Simulation summary

wurtzite AlN in P63mc, Si on Al's site next to a vacancy of Al, charge 0, spin 1, about C1 symmetry, nucleus: Al with 4 N at 1.87 to 1.90 Å, 1.87 Å from the atom with the most spin by DD-PBE0 on HSE06 geometries (remark: the isotropic part lacks core polarization) -> isotropic hyperfine parameter a for ²⁷Al -14.2 MHz, ²⁷Al anisotropic hyperfine constant b (A∥ = a + 2b) 0.51 MHz
θ-Al2O3 in C2/m, Hf on Al's site next to Mg on Al's site, charge -1, spin 1/2, on the Al site with 6 O at a mean 1.93 Å and the Al site with 6 O at a mean 1.93 Å, about C1 symmetry, nucleus: Al with 4 O at 1.75 to 1.79 Å, 3.0 Å from the atom with the most spin by DFT-HSE06 (remark: the isotropic part lacks core polarization) -> isotropic hyperfine parameter a for ²⁷Al 17.0 MHz, ²⁷Al anisotropic hyperfine constant b (A∥ = a + 2b) 6.12 MHz